According to LDA, GaInS$_{2}$ (space group R3m, #160) has an effective mass of electrons of 0.14 m0.
According to MACE-MPA-0 (machine-learned potential), NbTi$_{3}$CN$_{3}$ (space group Cm, #8) has a Hill-averaged shear modulus G$_{H}$ of 163.6 GPa and a Young's modulus (Voigt–Reuss–Hill average) of 407.0 GPa.
At the PBE level, the L10 GaMn (110) surface (13.4 Å film) shows a mean nearest-neighbour (NN) spacing of 2.630 Å, an extent of the slab's atomic coordinates along the surface normal of 11.94 Å and a shortest interatomic distance d$_{min}$ of 2.610 Å.
At the PET-OMAD-S+D3(BJ) (machine-learned potential) level, the ZnNaAs (100) surface (space group P4/nmm, #129) (4.1 Å film) shows a surface formation energy of 0.84 J/m2.
At the PBE level, ScSbGa$_{2}$YN$_{5}$ (space group Imm2, #44) (remark: doubtful: it includes the strain energy of another functional's geometry) shows an E$_{mix}$ (ref. Sc$_{2}$Ga$_{2}$YN$_{5}$ and Sb$_{2}$Ga$_{2}$YN$_{5}$, both I$\bar{4}$m2) of 4.399 meV/atom.
At the PBEsol level, the BC$_{2}$N (110) surface (space group P222$_{1}$, #17) (10.2 Å film) shows an IP of 5.51 eV.
According to PBEsol, a neutral Te monovacancy (next to 1 Cd, 1 Mg and 2 Zn) in ZnCdMg$_{2}$Te$_{4}$ (space group Pm, #6) (32-atom cell) has an average outward breathing displacement of the defect's nearest neighbours of -0.041 Å and a largest host-atom relaxation distance of 1.345 Å.
According to PBEsol, the Al$_{2}$Ni (001) surface (space group Immm, #71) (8.0 Å film) has a work function of 4.16 eV.
At the PBEsol level, the Sc$_{2}$AlN$_{3}$ (001) surface (space group I4/mmm, #139) (13.1 Å film) shows a CBM depth below vacuum of 2.80 eV.
According to PBEsol, the CoMn$_{2}$O$_{3}$ (001) surface (space group Immm, #71) (4.5 Å film) has a work function of 3.91 eV.
At the r²SCAN level, the (11-20) surface of In2Ga2AlAs5 (space group R3m) (4.2 Å film) shows a CBM depth below vacuum of 3.59 eV.
At the PBE level, the NiFeCeSi (001) surface (space group Cmcm, #63) (6.0 Å film) (remark: doubtful) shows a work function of 3.76 eV.
According to PBEsol, IrRuGe$_{2}$ (space group Pmn2$_{1}$, #31) has a lattice parameter a of 3.062 Å, a lattice parameter b of 5.876 Å, a unit cell dimension c of 6.545 Å, a mass density of 12.37 g/cc, a mean nearest-neighbour (NN) spacing of 2.480 Å and a shortest interatomic distance d$_{min}$ of 2.473 Å.
At the PBE level, ZnCdO$_{2}$ (space group Pmc2$_{1}$, #26) shows a bulk modulus B of 108 GPa.
According to PET-OMAD-S (machine-learned potential), SiGe2C2 (space group Cm) has a mean atomic volume of 13.3 A^3/atom.
At the HSE06 level, the Ge (001) surface (13.0 Å film, hydrogen-capped) shows a computed lowest direct bandgap of 1.406 eV.
At the PBE level, the (110) surface of NbN (space group I41md) (5.1 Å film) (remark: doubtful: it includes the strain energy of another functional's geometry) shows a surface formation energy of 2.76 J/m2.
According to PBE, Zn$_{2}$Cd$_{3}$S$_{4}$Te (space group Cm, #8) has a computed maximum bandgap in the neighbourhood of the Fermi energy of 0.447 eV and a computed highest occupied to lowest unoccupied eigenvalue gap of 0.447 eV.
At the PBE level, the TaSiC$_{2}$ (11$\bar{2}$0) surface (space group R3m, #160) (6.4 Å film) shows a computed band-gap energy of 0.17 eV.
At the PBEsol level, Co substituting for Fe (site 2 of 3) in NiFe (space group C2) (8.33% Co) shows an electronic DOS in a window of about ±0.4 eV centered on the Fermi energy of 1.015 states/eV per atom, a spin polarisation near the Fermi level of -42.78 %, a total spin moment per cell of 37.42 Bohr magnetons and a maximum spin magnetic moment on a single atom of 2.584 Bohr magnetons.
According to PBEsol, the NiH (001) surface (space group Fm$\bar{3}$m, #225) (7.3 Å film) (remark: doubtful) has an electronic DOS in a window of about ±0.2 eV centered on the Fermi energy of 0.513 states/eV per atom.
According to r²SCAN, In replacing Cu (5-fold site) in Cu$_{3}$Ba$_{2}$YO$_{7}$ (space group Pmmm, #47) (8.33% In) has an electronic DOS in a window of about ±0.4 eV centered on the Fermi energy of 0.189 states/eV per atom.
At the PBE level, RhIrBa$_{2}$Sr$_{2}$O$_{8}$ (space group Amm2, #38) (remark: doubtful) shows a mean atomic volume of 15.0 A^3/atom.
According to rSCAN, the (11-20) surface of Al5P2As3 (space group R3m) (6.0 Å film) has a CBM depth below vacuum of 5.15 eV.